Calculated properties

We ran r²SCAN on Ca5Al2Bi6 (Pbam) and found that its width of the hyperbolic energy window is 0.00 eV, its CIELAB chroma C*ab is 7, its lightness L* is 70.3, its colour coordinate a* is 0.00, its CIELAB yellow-blue coordinate b* is -7 and its lowest principal plasma energy is 0.98 eV. We ran r2SCAN+rVV10 on Hg3Te2S (Imm2) and found that its width of the hyperbolic energy window is 0.00 eV, its CIELAB chroma C*ab is 8, its lightness L* is 67, its colour coordinate a* is -1, its CIELAB yellow-blue coordinate b* is 8 and its flat-surface absorptance averaged over the solar spectrum is 67 %. We ran r²SCAN on Pd5B (C2/m) and found that its width of the hyperbolic energy window is 0.00 eV, its CIELAB chroma C*ab is 6, its lightness L* is 82, its colour coordinate a* is -1, its CIELAB yellow-blue coordinate b* is 6 and its lowest principal plasma energy is 5.01 eV. We ran r²SCAN on Cu2GeTeSe2 (Imm2) and found that its width of the hyperbolic energy window is 0.00 eV, its CIELAB chroma C*ab is 2, its lightness L* is 63, its colour coordinate a* is -2, its CIELAB yellow-blue coordinate b* is -2 and its flat-surface absorptance averaged over the solar spectrum is 64 %. We ran r2SCAN+rVV10 on Ta4W (I4/m) and found that its width of the hyperbolic energy window is 0.00 eV, its CIELAB chroma C*ab is 1, its lightness L* is 74, its colour coordinate a* is 1, its CIELAB yellow-blue coordinate b* is 0.0 and its lowest principal plasma energy is 6.16 eV. We ran r2SCAN+rVV10 on Hf3AlC2 MAX phase (P63/mmc) and found that its width of the hyperbolic energy window is 0.00 eV, its CIELAB chroma C*ab is 1, its lightness L* is 73, its colour coordinate a* is 0.00, its CIELAB yellow-blue coordinate b* is 1 and its lowest principal plasma energy is 1.89 eV. When pyrochlore Tl2Mn2O7 is calculated with r²SCAN, the width of the hyperbolic energy window is 0.00 eV, the CIELAB chroma C*ab is 8, the lightness L* is 65, the colour coordinate a* is 0.00, the CIELAB yellow-blue coordinate b* is -7.5 and the flat-surface absorptance averaged over the solar spectrum is 69 %. We ran r²SCAN on Fe3Pb (Pmmn) and found that its width of the hyperbolic energy window is 0.00 eV, its CIELAB chroma C*ab is 2, its lightness L* is 80, its colour coordinate a* is -1, its CIELAB yellow-blue coordinate b* is 2 and its lowest principal plasma energy is 4.25 eV.